{"compound": "bare Pt(111)", "system": "reaction MoO2Cl2 → MoO2Cl* + Cl* at a full inhibitor layer of butylphosphonic acid (bound by BuPO3H2 → PC4H10O3* + ½ H2; 4.8 per nm²), less one molecule per cell,, 1.67 nm² cell", "method": "r²SCAN+rVV10", "remark": "an unconfirmed saddle; the reference layer relaxed to a lower form", "q_Bader of the reacting Pt atom at the transition state [e]": 0.09, "q_Bader of the reacting Mo atom at the transition state [e]": 2.56, "q_Bader of the reacting Cl atom at the transition state [e]": -0.55}